First-principles data

gaseous CrOBr, name: bromooxochromium
functional: ωB97M-V//ωB97X-D3(BJ)
contribution of chromium 3d atomic orbitals to the molecular orbital holding the excess electron in the relaxed anion: 44 %
contribution of oxygen 2p atomic orbitals to the molecular orbital holding the excess electron in the relaxed anion: 42 %
weight of the relaxed anion's excess-electron orbital outside the span of the occupied free-atom shells: 10 %
root-mean-square orbital radius r_rms of the excess electron (relaxed anion): 1.5 Å

monoclinic hafnium oxide in No. 14, Mo_{i} center, spin state with total moment 1 μB for defect charge +1 and 0 μB for defect charge 0
functional: DD-r²SCAN
remark: the spin is unsure; such values missed their lab check
E(q = +1, Req of q = 0) − E(q = +1, Req of q = +1): 0.86 eV
Huang–Rhys factor in charge state +1, starting from the geometry of charge state 0: 25
effective vibrational quantum ħΩ at charge +1 along the generalized coordinate Q between charge states +1 and 0: 27 meV
E(q = 0, Req of q = +1) − E(q = 0, Req of q = 0): 0.82 eV
Huang–Rhys factor in charge state 0, starting from the geometry of charge state +1: 23
effective vibrational quantum ħΩ at charge 0 along the generalized coordinate Q between charge states +1 and 0: 27 meV

3C-silicon carbide, B_{Si} center, BTE-RTA, T = 300 K, q = -1, n_def = 1e20 cm⁻³, carrier-phonon scattering not included
functional: HSE06 (partly with r²SCAN force constants) + T-matrix and Boltzmann transport
remark: the same calculation in r2SCAN missed its lab check on dopants that give free carriers; the defect's scattering is probably a little low
phonon frequency at 50% cumulative lattice thermal conductivity: 4.7 THz
phonon mean free path ℓ at which the normalised accumulated κ is 50%: 790 nm

loss of one Br atom from adsorbed SiBr3Cl to the surface, forming SiBr2Cl* and Br*, on Si-terminated NbSi2(10-12)
functional: RPBE//rev-vdW-DF2
remark: the reactant is unbound in this method, so this means little
forward activation barrier from the adsorbed reactant: 0.55 eV

unimolecular decomposition of Ta(O)H(g) to TaH(g) and O(g)
functional: ωB97M-V//ωB97X-D3(BJ)
remark: not checked against measurements; includes a large, rough spin-orbit shift; a ground state's spin is unsure
ΔE_diss(0 K): 7.80 eV

low-density amorphous InGaZnO4 (4.75 g/cm³), O atom (bonded to 3 In; 3.77 Å from the defect) at interstitial H (charge -1; as a hydroxyl; nearest metals Zn at 2.6 Å, In at 2.8 Å, In at 2.8 Å, Zn at 2.9 Å and Zn at 3.1 Å)
functional: HSE06 on r²SCAN geometries
remark: such values missed their lab check; a learned potential made the glass; it may ionize in a larger cell; metals trap two of the electrons, and in HSE06 such forms are almost never as stable as charge +1
C_Q(¹⁷O): 6.39 MHz

the gas-phase reaction BMe2Cl → BMe2 + Cl
functional: PBE0-D3(BJ)
initial-state B-Cl bond length for the ligand that is lost: 1.772 Å
overall Wiberg-Mayer bond order between the leaving ligand and the rest of the complex: 1.20
relaxed force constant of the bond that breaks: 308 N/m
Q_Bader(L), L = leaving ligand, reactant geometry: -0.73 e
ΔE_elec for dissociation into unrelaxed fragments: 527 kJ mol⁻¹

cubic niobium in No. 229, Pb on Nb's site at the coherent twin boundary on (112), after in-plane rigid-body translation from the ideal configuration
functional: RPBE on r²SCAN geometries
remark: not checked against measurements; the reference site may not be converged
E_seg at the site nearest the fault plane, negative for binding: -0.034 eV

β-Si3N4(0001) with 6.0 NH2 and 6.0 NH per nm², reaction N-WF5* + NH3 → N-WF4(NH2)* + HF (co-reactant's ligand exchange; following N-H* + WF6 → N-WF5* + HF; the grafted W is bonded to one N of the surface; one surface proton has also moved), 1.50 nm² cell
functional: ωB97M-V//r²SCAN+rVV10
remark: r2SCAN+rVV10 missed its lab check on barriers
activation energy with respect to the adsorbed reactant: 0.88 eV
apparent activation energy (TS relative to the separated reactants): 0.39 eV
Eb,rev referenced to the adsorbed products: 0.28 eV
overall barrier height, largest energy difference between any state and a later, higher one, counting desorption: 1.12 eV

hcp Ru(11-20) roughened by a half-monolayer strip of its own atoms between two straight steps, step separation ~14.1 Å, 120 Å² surface supercell
functional: PBEsol + Boltzmann transport
remark: the same calculation in r2SCAN missed its lab check
complement of the specularity parameter, 1 - p (0 for specular scattering): 0.798
Δρ·d per surface, thick-film limit, averaged over current directions: 6.17 μΩ cm nm
Δρ·d per surface (thick-film limit, current along [0001], parallel to the steps): 3.10 μΩ cm nm
surface-induced resistivity increment times thickness, Δρs·d, per surface (thick film, transport along [1-100], perpendicular to the steps): 9.23 μΩ cm nm

gaseous TiCl2(OMe)2⁻, doublet, anion of: dichlorodimethoxotitanium
functional: ωB97X-D3(BJ)
zero point energy (ZPE): 2.299 eV

hexagonal Li2ZnSi in No. 194, r2SCAN lattice parameters and atomic positions
functional: LAK + Boltzmann transport with a constant mean free path
remark: not checked against measurements
three-axis-averaged transverse orbital Δρ/ρ(0) at Bℓ = 100 T nm (ℓ the mean free path): 2.6 %
three-axis-averaged transverse orbital Δρ/ρ(0) at Bℓ = 1000 T nm (ℓ the mean free path): 61 %
ordinary (orbital) longitudinal magnetoresistance averaged over three axes at a field–mean-free-path product of 100 T nm: 0.21 %
ordinary (orbital) longitudinal magnetoresistance averaged over three axes at a field–mean-free-path product of 1000 T nm: 3.2 %

diffusion of the Al interstitial or interstitialcy along the Σ13 (510)[001] symmetric tilt grain boundary in diamond-cubic Si, in the +1 charge state
functional: r2SCAN meta-GGA
remark: not checked against measurements; no finite-size charge correction
Em along [001]: 1.42 eV
Em along [1-50]: 1.30 eV

the second intermediate in the aqueous cleavage of the Si-N bond of Si(NH2)3-NHBH2 (a cluster model of SiBN) by H3PO4, 3 further explicit waters, etchant at 1 mol/L, associative path; at this point: adduct
functional: B3LYP-D4/C-PCM
Si–N distance to the leaving group: 2.060 Å
new Si–O bond length: 1.642 Å
angle between the newly bound group and the leaving group at the reaction center: 89 deg

one Pd atom on free-standing monolayer 1H-TaS2 with O in place of one S of the upper face
functional: RPBE on rev-vdW-DF2 geometries
remark: the same calculation in r2SCAN+rVV10 missed its lab check
E_ads at the most favorable site, referenced to the isolated atom, positive for binding: 2.34 eV
saddle-point energy for permeation relative to the free atom: 0.61 eV
energy change from an adatom on the pristine sheet to the most stable site: -0.04 eV
ETS for penetration vs. adatom on the pristine sheet: 2.91 eV

H_ad–Ti_Mo complex, free-standing 2H-phase MoSe2 single layer
functional: rev-vdW-DF2
remark: the same atoms are lower as another defect; not checked against measurements
binding energy of the complex (neutral pair from neutral constituents, positive = bound): 1.34 eV

α-PbO2-structured TiO2 with 2 Ti replaced by Al and 2 O replaced by Cl in a cell of 8 formula units, lowest-energy configuration found, zero stress
functional: r²SCAN+rVV10
remark: this method missed its lab check; the α-PbO2-type cell is partly reconstructed; these methods wrongly put other TiO2 phases below rutile; the α-PbO2-type cell's phonons weren't tested
E − E_rutile: -1.2 meV per formula unit

Mo(110)-(2×1) with 0.5 ML of O in threefold hollow sites, F atom (bonded to C; one of 3 alike) of intact adsorbed hexafluorobutadiene, at a coverage of 0.89/nm²
functional: r²SCAN ΔSCF on r²SCAN+rVV10 geometries
remark: its lab check passed, but had no case like this; a bond of the surface opens
F 1s core-level binding energy relative to EF (calibrated against one experimental peak): 685.97 eV

HfZrO4 in Pc, Ga on Hf's site next to a vacancy of O, an ordered alloy, in its lowest form at each charge
functional: HSE06 hybrid DFT
remark: not checked against measurements
relaxation volume in charge state -1 with the Fermi level at the valence band maximum: 1.4 Å3
relaxation volume in charge state -1 with the Fermi level at the conduction band minimum: -0.4 Å3
∂E^f/∂ε_biax, (001) plane, tensile ε > 0, q = -1, EF = VBM: 24 meV/%
dE_f/dε (uniaxial stress ∥ [100], tensile ε > 0, q = -1, EF = E_VBM): 7 meV/%

regular O atom near the interface of amorphous SiO2 on β-Ga2O3(-201), 1.2 Å into the β-Ga2O3 from interface 2, total charge +1, reaction: O-H → H on another O, sought towards the channel's middle
functional: r2SCAN meta-GGA
remark: one path at one site in one model; not checked against measurements
activation barrier in the forward direction: 0.86 eV
reverse barrier: 1.10 eV
energy of the final state relative to the initial state: -0.24 eV

wurtzite GaN in P63mc, B on Ga's site next to interstitial N, in its lowest form at each charge
functional: DD-r²SCAN
remark: not checked against measurements
(-1/0) level relative to the valence band maximum: 2.74 eV
dε(0/-1)/dP, referenced to the VBM: 4 meV/GPa
pressure coefficient of the depth of the (0/-1) charge transition level below the conduction band edge: 34 meV/GPa

wurtzite CoO(0001) with 5.7 bridging OH per nm² (a model of cobalt's native oxide), reaction Hacac → acac* + H* (by O-H scission; Hacac = acetylacetone (enol)), 1.40 nm² cell
functional: r²SCAN+rVV10
newly formed H-O bond length in the product: 0.97 Å
newly formed O-Co bond length in the product: 2.02 Å

the gas-phase reaction Cu(acac)(C2H4) → Cu(acac) + C2H4, acac: acetylacetonato
functional: a collision-limit estimate on ωB97M-V//PBE0-D3(BJ)
remark: not checked against measurements
log10(k∞,max/s⁻¹) at 200 °C: 2.3
log10(k∞,max/s⁻¹) at 300 °C: 5.1
log10(k∞,max/s⁻¹) at 400 °C: 7.0

the reaction 2 Ru(CO)5(g) + 3 SiH4(g) → Ru2Si3(s) + 10 CO(g) + 6 H2(g)
functional: CCSD(T) with measured sublimation enthalpies and rev-vdW-DF2's formation energy of the solid
298 K reaction enthalpy: -0.21 eV

polar orthorhombic (Pca21) ZrO2 with La on 6.25% of the cation sites and compensating vacancies on 1.56% of the O sites, (001) film with εxx = εyy = -2% in the film plane, one quasirandom Zr30La2O63 supercell, monodomain, index 1 for the long axis, index 3 for the polarization direction relative to fluorite
functional: r²SCAN+rVV10
clamped-ion elastic constant C33: 423 GPa

gaseous B(OH)3, name: trihydroxyborane
functional: ωB97M-V//ωB97X-D3(BJ)
O(2p) character of the hole left by vertical ionisation: 99 %
RMS radius of the orbital vacated by vertical ionization: 1.5 Å

an N vacancy near the interface of SiO2 on the polar faces of GaN, 5.9 Å into the GaN from interface 2, the N face, (000-1), of GaN against SiO2, total charge +2, reaction: H in the N vacancy → the vacancy + H on a nearby anion
functional: r2SCAN meta-GGA
remark: one path at one site in one model; only H's modes are counted; not checked against measurements
ZPE(TS) − ZPE(initial state), H isotope: 0.009 eV
ΔZPE of the forward barrier for D: 0.006 eV
ZPVE correction to the reverse reaction barrier with H: -0.152 eV
zero-point energy correction to the reverse barrier for deuterium: -0.108 eV
ZPE correction to the reaction energy (H): 0.161 eV
zero-point energy contribution to ΔE of reaction, with deuterium: 0.114 eV

bond cleavage in isolated WO2(OH)⁻ giving WO2 + OH⁻
functional: ωB97M-V//ωB97X-D3(BJ)
remark: not checked against measurements; spin-contaminated
energy of dissociation at 0 K: 5.83 eV

OH-terminated a-WO3 (4.1 OH/nm²) as a model for tungsten native oxide, reaction O-[C4H13NSi]* + MoO2Cl2 → O-MoOCl2(O[C4H13NSi])* at a full inhibitor layer of bis(dimethylamino)dimethylsilane (bound by SiMe2(NMe2)2 + 2 H* → SiC4H13N* + C2H7N; 2.0 per nm²), less one molecule per cell,, 1.46 nm² supercell, gas pressure 10 Pa
functional: transition-state theory on ωB97M-V//r²SCAN+rVV10
remark: not checked against measurements; one patch of a glass that a learned potential made; with estimated vibrations
common logarithm of the forward reaction rate coefficient (per second, from the adsorbed state) at 400 °C: -0.8

pseudomorphic Ti on Rh(110)
functional: rev-vdW-DF2
remark: the same calculation in r2SCAN+rVV10 missed its lab check on wetting
energy cost per film atom of growing monolayer 1 from strain-free bulk metal (negative when wetting is favoured): -1.52 eV
formation energy per atom of monolayer 2 relative to the unstrained bulk metal: 0.40 eV
formation energy per atom of monolayer 3 relative to the unstrained bulk metal: -0.06 eV
areal energy cost of depositing the first monolayer from the bulk metal (negative if favorable): -2.37 J m⁻²
binding energy per atom of the first monolayer relative to free atoms (positive = bound): 6.90 eV
energy per atom to bury the first monolayer beneath the top substrate layer: -0.48 eV

amorphous In-Ga-Zn oxide (In:Ga:Zn = 1:3:6), O atom (bonded to 1 Ga and 2 Zn; 1.76 Å from the defect) at interstitial H (charge -1; as a hydroxyl; nearest metals Zn at 2.4 Å, Zn at 2.5 Å, Zn at 2.6 Å, Ga at 2.6 Å and Zn at 3.0 Å)
functional: LAK on r²SCAN geometries
remark: such values missed their lab check; a learned potential made the glass; metals trap two of the electrons, and in HSE06 such forms are almost never as stable as charge +1; includes a lasting rearrangement of the glass
C_Q(¹⁷O): 4.57 MHz

the aqueous cleavage of the Si-Si bond of Si(SiH3)2(OH)-SiH3 (a cluster model of silicon) by HF, 4 further explicit waters, etchant at 1 mol/L, associative path
functional: r²SCAN-D4/SMD//B3LYP-D4
remark: this method missed its lab check
Gibbs energy change ΔG for forming the prereaction complex from the separated reactants at 25 °C: 18.5 kJ mol⁻¹
Gibbs energy of activation Δ‡G for TS1 measured from the isolated reactants (formation of the Si-F bond, 25 °C): 65.5 kJ mol⁻¹
Gibbs free energy of the first intermediate (adduct) relative to the separated reactants at 25 °C: 57.1 kJ mol⁻¹
G(TS2) − G(separated reactants) for the Si–Si bond-breaking step at 25 °C: 90.7 kJ mol⁻¹
G_rel of intermediate 2 after bond scission and attachment of a new group to the center (25 °C, reference: separated reactants): 74.6 kJ mol⁻¹
free energy of the third activated complex (H transfer) relative to the sum of the individual reactant free energies at 25 °C: 68.9 kJ mol⁻¹